First-principles data

W3MoS5Se3 in P3m1, trigonal, uniaxial strain ε = +0.8% along [11-20]
functional: HSE06+D3(BJ)
lowest optical phonon at the zone centre (negative if imaginary): 22.39 cm⁻¹

CaAl2SnO6 in R3, rhombohedral
functional: DFT-LDA
mean electron mass: 0.40 electron masses

Nb2W2CN3 in P3m1, trigonal
functional: GGA-PBEsol
energy of formation: -0.76 eV per atom

TiMo2Cu in F-43m, cubic
functional: MS1
density of states within about 0.2 eV of the Fermi level: 1.080 states/eV per atom
mean Fermi velocity: 2.658 10⁵ m/s

InSbS2 in P4/mmm, tetragonal
functional: MACE-MPA-0 (machine-learned potential)
energy of formation: -0.18 eV per atom

ScGa2 in P6/mmm, hexagonal
functional: optB88-vdW
remark: doubtful: it includes the strain energy of another functional's geometry
energy of formation: -0.54 eV per atom

MgHgZnS3 in Imm2, orthorhombic
functional: PET-OMAD-S (machine-learned potential)
shear modulus (Hill average): 19.75 GPa
Young's modulus (Hill average): 53.64 GPa
Poisson's ratio (Hill average): 0.358
longitudinal speed of sound in a polycrystal: 4.306 km/s
transverse speed of sound in a polycrystal: 2.025 km/s
elastic Debye temperature: 241.4 K

Ga3BN2P2 in P-4m2, tetragonal
functional: GGA-PBEsol
elastic constant C33: 227.9 GPa
elastic constant C44: 118.7 GPa
Poisson's ratio (Hill average): 0.241
Vickers hardness (empirical estimate): 13.87 GPa
longitudinal speed of sound in a polycrystal: 7.468 km/s
transverse speed of sound in a polycrystal: 4.364 km/s